amorphous mixed oxide of indium, gallium and zinc in the atomic proportions 2:1:3, O atom (neighbours In at 2.09 Å (which has 6 O), In at 2.13 Å (6 O), In at 2.28 Å (6 O), Zn at 2.32 Å (4 O)), no defects, quench #6, broadening = 1 eV, energy calibrated to expt. ZnO peak by LAK with a full core hole on r²SCAN geometries (remark: not checked against measurements; a learned potential made the glass) -> O K-edge absorption cross section at the 1st of 2 peaks 0.98 Mb, O K-edge XAS peak cross-section (peak 2 of 2) 0.75 Mb
atomic H adsorbed on Si-terminated CoSi2(111) precovered with 1.3 iPr-amd per nm², 1.49 nm² cell, iPr-amd: N,N'-diisopropylacetamidinate by r²SCAN+rVV10//rev-vdW-DF2 (remark: the same calculation in rev-vdW-DF2 missed its lab check on clean surfaces; the clean surface's cell may differ in width) -> weakening of adsorption relative to the clean surface (positive if weaker) 0.00 eV
ordered Hf<sub>0.5</sub>Zr<sub>0.5</sub>O<sub>2</sub> in Pc, Y-Al pair (Y<sub>Zr</sub>–Al<sub>Zr</sub>), ordered alloy, lowest-energy configuration for each charge state by r²SCAN (remark: not checked against measurements) -> defect relaxation volume for q = 0 5.8 Å³, slope of the defect formation energy versus biaxial strain in the (001) plane (tensile positive) for charge state 0 -58 meV/%, ∂E<sub>form</sub>/∂ε for [100] uniaxial loading with free lateral relaxation, tensile strain positive, charge 0 -6 meV/%
non-crystalline Ga<sub>2</sub>O<sub>3</sub>, O atom (bonded to 3 Ga; 2.73 Å from the defect) at an O vacancy holding two H (charge 0; as two H on metals; the missing O was bonded to 3 Ga; nearest metals Ga at 1.7 Å, Ga at 2.1 Å, Ga at 2.9 Å, Ga at 3.2 Å and Ga at 3.5 Å) by r²SCAN (remark: not checked against measurements; a learned potential made the glass; with the core hole its sign may differ) -> O 1s binding energy shift in the initial-state approximation, relative to the O mean in the pristine film 0.27 eV, initial-state contribution to the O 1s binding energy shift, referenced to the same atom with no defect present 0.35 eV
pristine β-Si<sub>3</sub>N<sub>4</sub>(0001), surface Si atom (bonded to 3 N, and to C of the adsorbate; 0.2 Å below the adsorbate-free surface's top heavy atom; one of 3 alike) beside reacted SiMe4 (split into C4H9Si (on Si) and 3 × H (on N)), coverage = 0.67/nm2 by r²SCAN on r²SCAN+rVV10 geometries (remark: the surface is metastable, as it has a lower form; other products may be lower) -> ground-state Bader charge of Si 2.99 e, Bader charge on core-ionised Si, counting the hole's positive charge 2.64 e
indium zinc oxide (amorphous, 5 In per 1 Zn), O atom (bonded to 4 In at 2.21 to 2.29 Å), non-defective cell, melt-quench realization 7 by HSE06 on r²SCAN geometries (remark: such values missed their lab check; a learned potential made the glass) -> ¹⁷O quadrupolar coupling constant C_Q 2.72 MHz
amorphous mixed oxide of indium, gallium and zinc in the atomic proportions 1:4:1, Ga atom (bonded to 5 O; 3.34 Å from the defect) at an O vacancy holding one H (charge -1; as H on metal; the missing O was bonded to 1 In and 2 Ga; nearest metals In at 1.8 Å, Ga at 1.8 Å, Ga at 2.4 Å, Ga at 3.2 Å and Ga at 3.3 Å) by r²SCAN (remark: such values missed their lab check; a learned potential made the glass; metals trap two of the electrons, and in HSE06 such forms are almost never as stable as charge +1; the sign means little, as η is near 1) -> C_Q(⁷¹Ga) -4.4 MHz, EFG tensor asymmetry 0.95
TiN(111) with a full next-N-site layer of O, one in three of them bearing H, band of the antisymmetric deformation of CH3 bonded to Si (6 modes per cell) at the reacting site after the step O-H* + SiMe3(NMe2) → O-SiMe3* + HNMe2, 0.9 nm² surface cell by PBEsol (remark: such values missed their lab check in r2SCAN+rVV10; an idealized termination; the product may have lower forms) -> harmonic freq. (intensity-weighted avg.) 1401 cm⁻¹
Ta<sub>5</sub>N<sub>6</sub> in P6<sub>3</sub>/mcm, Sn at the N position by PBEsol on r²SCAN geometries (remark: not checked against measurements) -> heat of solution of tin (references: bulk Sn, N<sub>2</sub>) 6.74 eV
borosilicate glass (4 B : 15 Si) with a single Rh interstitial, charge state +3, E<sub>F</sub> at midgap, averaged over the lowest-energy site of each cell by r²SCAN (remark: not checked against measurements; the glass is a bond-switching model) -> heat of solution relative to bulk Rh 11.09 eV, E<sub>sol</sub> (ref. free Rh atom) 5.68 eV
(101) face of alpha-cristobalite SiO<sub>2</sub> carrying 4.9 hydroxyls per square nanometre as single silanols, O atom (in CoHO2; bonded to O and Co; accepting an H bond from O) of the adsorbed product of the step O-Co(C5H5)* + H2O2 → O-Co(OOH)* + CpH (earlier: CoCp2 binds at O-H and loses Cp as CpH), coverage = 0.61/nm2 by r²SCAN on r²SCAN+rVV10 geometries (remark: the product may have lower forms) -> ground-state Bader charge of O -0.58 e, Bader charge on core-ionised O, counting the hole's positive charge -0.32 e, on-site spin magnetic moment μ<sub>s</sub> of O (ground state, no core hole) 0.15 μ_B, local spin moment of O in the presence of the core hole 0.04 μ_B, adsorbate Bader electron gain in the core-hole state (overstates charge transfer) 0.32
cubic Y<sub>2</sub>O<sub>3</sub> in Ia-3, O-Ge pair (O<sub>i</sub>–Ge<sub>Y</sub>), charge 0, spin 1/2, on the Y site with 6 O at a mean 2.28 Å, about C1 symmetry, nucleus: O with 1 Ge at 1.75 Å and 3 Y at 2.43 to 3.03 Å, 2.19 Å from the atom with the most spin by PBEsol on HSE06 geometries (remark: this charge is never the stable one) -> ¹⁷O isotropic hyperfine coupling constant -99.8 MHz, uniaxial hyperfine constant b of the oxygen-17 nucleus (A∥ = a + 2b) -28.2 MHz, oxygen-17 quadrupole coupling constant (QCC) -6.44 MHz, Voronoi atomic spin population ρ 0.185 electrons
SiH<sub>3</sub>SiHSiH<sub>3</sub> adsorbed on Ru/Si-terminated CsCl-type RuSi(110) precovered with 14.4 Si per nm², supercell area of 0.97 nm² by RPBE//rev-vdW-DF2 (remark: the same calculation in rev-vdW-DF2 missed its lab check on clean surfaces; the surface itself rearranges) -> energy of formation from SiH<sub>4</sub>(g) and H<sub>2</sub>(g) 0.16 eV
Ni3Si in Pm-3m, W on Si's site, rich limits set by the pure elements or spontaneous vacancies, ignoring other compounds by r²SCAN (remark: not checked against measurements) -> heat of solution of bulk tungsten at the Ni-rich limit 0.05 eV, heat of solution of bulk tungsten at the Si-rich limit 1.79 eV
ZrB2 in P6/mmm, dissolved Pt, rich limits set by the pure elements or spontaneous vacancies, ignoring other compounds by PBEsol on r²SCAN geometries (remark: not checked against measurements; may not be converged with the cell's size; this route is in doubt) -> Q<sub>int</sub> (equilibrium, Zr-rich, from the most stable site) 9.59 eV, Q<sub>int</sub> (equilibrium, B-rich, from the most stable site) 9.39 eV
Si<sub>0.5</sub>Ge<sub>0.5</sub>(100)-2×1 with one H saturating the dangling bond of each dimer atom, etch step (*Ge)2(*SiH)Ge• + CHF3(g) → (*Ge)2(*SiH)GeF + CHF2(g) (the dangling bond taking F from CHF3), cell area 1.22 nm² by r²SCAN+rVV10 (remark: its k-points omit Γ, so the gap may be too wide; one random arrangement of the alloy) -> calculated energy gap E<sub>g</sub> of the thin slab with its surface states prior to the reaction 0.89 eV, calculated band gap of the thin slab at the transition state, including surface states 0.73 eV, calculated thin-slab E<sub>gap</sub> incl. surface states after reaction and desorption of any volatile product 1.65 eV
gas-phase protolysis Ti(CH3)2Cp2 + HCl → Ti(CH3)Cp2Cl + CH4 by r²SCAN-D4//ωB97X-D3(BJ) (remark: the same calculation in ωB97M-V missed its lab check on transition metals' reaction enthalpies) -> molar reaction enthalpy Δ<sub>r</sub>H at T = 298 K -194.4 kJ mol⁻¹
gaseous Zn(allyl)2, name: bis(allyl)zinc by PBE0-D3(BJ)//ωB97X-D3(BJ) (remark: not checked against measurements) -> EA_adiab 0.14 eV, anion VDE 0.83 eV
surface reaction CHCHCHCC_ads → CHCHCC_ads + CH_ads on Ni<sub>2</sub>Al<sub>3</sub>(10-11), Al termination by optB88-vdW//rev-vdW-DF2 (remark: not checked against measurements) -> ΔE<sub>rxn</sub> (species adsorbed separately) -0.58 eV
amorphous phase of InGaZnO<sub>4</sub> (3 K/ps quench), O atom (bonded to 3 In; 3.23 Å from the defect) at interstitial H (charge +1; as a hydroxyl; nearest metals Ga at 2.4 Å, Zn at 2.5 Å, In at 2.6 Å, In at 3.1 Å and Zn at 3.1 Å) by LAK on r²SCAN geometries (remark: such values missed their lab check; a learned potential made the glass) -> ¹⁷O quadrupolar coupling constant C_Q 4.29 MHz
indium gallium oxide (amorphous, 1 In per 5 Ga), O atom (neighbours Ga at 1.86 Å (which has 4 O), Ga at 1.87 Å (4 O), Ga at 1.94 Å (5 O)), no defects, quench #3, broadening = 1 eV, energy calibrated to expt. ZnO peak by LAK with a full core hole on r²SCAN geometries (remark: such values missed their lab check; a learned potential made the glass) -> oxygen K-edge photoabsorption onset (defined by σ reaching 0.25 Mb) 532.74 eV, centroid energy of the O K-edge absorption spectrum between 528 and 548 eV 538.71 eV, 1st peak energy in O K-XANES (of 4 peaks) 534.5 eV, position of the 2nd of 4 oxygen K-edge absorption peaks 536.2 eV, energy of the 3rd of 4 peaks in the O K-edge XAS spectrum 538.2 eV, oxygen K-edge absorption peak energy (4th of 4 peaks) 544.0 eV
V_O–S complex near the a-Al<sub>2</sub>O<sub>3</sub>/a-InGaZnO<sub>4</sub> interface, in the amorphous InGaZnO<sub>4</sub>, 2.4 Å away from interface 1 by HSE06 (remark: one site in one model; shallow levels aren't counted; the passivant doesn't stay bonded at the defect; includes a wider rearrangement of the stack; a more oxidized form may be more stable; a charge that is stable in HSE06 wasn't tried in r2SCAN) -> stable charge state at the VBM of amorphous InGaZnO<sub>4</sub> 6 e
ordered In<sub>0.25</sub>Al<sub>0.75</sub>P in P-43m, Ta in an interstitial position, alloy with ordered site occupancies by HSE06 (remark: a lower state may be missing; spin-orbit coupling matters here, and is left out; less sure for a partly filled d or f shell; a charge may not be stable; the host's gap may be too narrow; this method missed its lab check) -> E(4+/2+) - E<sub>VBM</sub> 0.16 eV, E<sub>CBM</sub> - E(4+/2+) 2.24 eV, E(0/−) - E<sub>VBM</sub> 2.31 eV, E<sub>CBM</sub> - E(0/−) 0.09 eV
an extra W atom in amorphous Mo2C, relaxed from the largest voids, mean over sites by RPBE on r²SCAN geometries (remark: not checked against measurements; a learned potential made the glass) -> heat of solution relative to bulk W 1.31 eV
model 2 of an amorphous SiO<sub>2</sub> film on amorphous InGaZnO<sub>4</sub>, Si atom (bonded to 3 O at 1.59 Å and 1 H at 1.64 Å; bonded to the added H; 5.7 Å into the amorphous SiO2 from the interface) at an O vacancy with added H (charge +1; 5.7 Å into the amorphous SiO2 from the interface) in a stack by PBEsol ΔSCF on HSE06 geometries (remark: atoms' shifts narrowly missed their lab check; one small model of the interface; a final state kept from drawing electrons into an empty level; the frozen core made Si's shifts 12% too large in test molecules) -> Si 2p core-level shift relative to the same atom in the defect-free structure 1.42 eV, initial-state contribution to the Si 2p core-level shift relative to the same atom without the defect 1.75 eV, final-state contribution to the Si 2p core-level shift relative to the same atom without the defect -0.33 eV
amorphous mixed oxide of indium, gallium and zinc in the atomic proportions 1:2:1, Ga atom (bonded to 4 O; 2.83 Å from the defect) at an O vacancy (charge 0; the missing O was bonded to 2 Ga and 1 Zn; nearest metals Zn at 1.6 Å, Ga at 1.7 Å, Ga at 2.3 Å, Ga at 2.8 Å and Zn at 3.7 Å) by HSE06 on r²SCAN geometries (remark: such values missed their lab check; a learned potential made the glass; the sign means little, as η is near 1) -> C_Q(⁷¹Ga) 21.8 MHz
amorphous In-Ga-Zn oxide (In:Ga:Zn = 1:1:2), O atom (neighbours Ga at 1.93 Å (which has 3 O), Zn at 1.96 Å (4 O), In at 2.13 Å (5 O), Zn at 2.25 Å (5 O); 3.06 Å from the defect) at an O vacancy (charge 0; the missing O was bonded to 2 Ga and 1 Zn; nearest metals Ga at 1.5 Å, Ga at 1.7 Å, Zn at 2.0 Å, Zn at 3.5 Å and Ga at 3.6 Å), 1 eV broadening, energy scale calibrated to ZnO's measured peak by r²SCAN with half a core hole (remark: not checked against measurements; a learned potential made the glass) -> O K-edge absorption cross section at the 1st of 3 peaks 0.83 Mb, O K-edge XAS peak cross-section (peak 2 of 3) 1.16 Mb, σ<sub>abs</sub> at the 3rd of 3 O K-edge peaks 0.58 Mb
reaction Rh(acac)(cod)* → Rh(cyclo[CH2CH2CHCHCH2CHCHCH])(acac)* + H* on Rh(211) precovered with 7.9 O per nm², 1.78 nm² cell, acac: acetylacetonate, cod: 1,5-cyclooctadiene by harmonic transition-state theory on RPBE//rev-vdW-DF2 (remark: the surface itself rearranges; the barrier may be too high, as the path starts above the reactants' lowest state; may be too fast, as any rise to the separated fragments isn't counted; the reactant is unbound in this method, so this means little) -> base-10 logarithm of the forward reaction rate constant in s⁻¹ at 200 °C -0.9, base-10 logarithm of the forward reaction rate constant in s⁻¹ at 300 °C 1.5, base-10 logarithm of the forward reaction rate constant in s⁻¹ at 400 °C 3.2
amorphous mixed oxide of indium, gallium and zinc in the atomic proportions 4:1:1, Ga atom (bonded to 4 O; 2.85 Å from the defect) at interstitial H (charge +1; as a hydroxyl; nearest metals In at 2.4 Å, In at 2.6 Å, In at 2.7 Å, Ga at 2.8 Å and Ga at 2.8 Å) by LAK on r²SCAN geometries (remark: such values missed their lab check; a learned potential made the glass; includes a lasting rearrangement of the glass) -> C_Q(⁷¹Ga) 16.9 MHz
h-BN, Al-Al pair (Al<sub>B</sub>–Al<sub>B</sub>), at the measured lattice, charge +1, spin 1/2, about C2 symmetry, nucleus: B with 3 N at 1.41 to 1.43 Å, 1.41 Å from the atom with the most spin by r²SCAN on HSE06 geometries (remark: in a test radical the isotropic part was over 25% off the all-electron value) -> ¹¹B Fermi contact term A<sub>iso</sub> -25.7 MHz, axial part b of the boron-11 hyperfine tensor (where A∥ = a + 2b) 2.96 MHz
4H-SiC in P63mc, B on C's site next to P on Si's site, 4H polytype, charge +1, spin 1/2, on the quasi-cubic site of C and the quasi-cubic site of Si, about C1 symmetry, nucleus: Si with 3 C at 1.87 to 1.90 Å and 1 B at 2.02 Å, 2.02 Å from the atom with the most spin by HSE06 -> Voronoi atomic spin population ρ 0.074 electrons, N<sub>s</sub>↑ − N<sub>s</sub>↓ in the atom's PAW sphere 0.001 electrons, p-orbital spin population in the atom's PAW sphere 0.042 electrons, N<sub>d</sub>↑ − N<sub>d</sub>↓ in the atom's PAW sphere 0.013 electrons
(001)-oriented SrNbO<sub>3</sub>/P4mm-KNbO<sub>3</sub>/SrNbO<sub>3</sub> heterostructure with NbO<sub>2</sub>-terminated electrodes under short-circuit boundary conditions, 17 cation planes thick, ending in KO, cubic perovskite SrNbO3 strained to fit the film, started as one domain, polarity named as it started by r²SCAN+rVV10 (remark: not checked against measurements; the film split into two opposed domains, so its polarization and field are only means) -> out-of-plane strain at the film center relative to bulk with the same in-plane lattice parameters -0.9 %